Computed values

Q: What does PBEsol give for In5N3As2 (R-3m) (remark: without LO-TO splitting)?
A: The highest optical phonon frequency at Γ is 410 cm^-1.

Q: What does MS-B86bl give for Sb substituting for Se (site 2 of 4) in PbCd5Se6 (R3) (1 in 24) (remark: doubtful: it includes the strain energy of another functional's geometry)?
A: The energy of substitution is 1.82 eV.